First-principles data

CsAcS2(11-20) (R3m, rhombohedral), 4.4 Å thick layer by PET-MAD-S 1.6 (machine-learned potential) -> specific surface energy 0.56 J/m²